First-principles data

Task: estimate the r²SCAN result for a random solid solution of ZnxSn1−xO (x = 0.933) [P63mc, hexagonal] (remark: The cell didn't keep the structure that is given, since its atoms moved up to 1.1 Å from their sites, so its values are those of a distorted form; The semilocal gap was 0.29 eV narrower at other k-points than at the end members' valleys, so the gap is too wide by about that).
Answer: mixing energy 9.3 meV/atom, interaction parameter 0.299 eV per shared site, density 5.82 g/cm³ and volume above Vegard's law -1.3 %

Q: What does r2SCAN+rVV10 give for a random solid solution of ZrxTi1−xTe2 (x = 0.476) [P-3m1, trigonal]?
A: The volume is 29.0 Å³/atom.

Q: What does r²SCAN give for the (111) face of CsCl-type ruthenium monosilicide [Pm-3m, cubic] (terminated by half a layer of Ru over Si)?
A: The tensile surface stress averaged over directions is 2.5 N/m.

Task: estimate the HSE result for the (001) face of C1 Ca4 N4 [Pnma, orthorhombic] (terminated by Ca over N, from the bulk band edges).
Answer: electron affinity -0.49 eV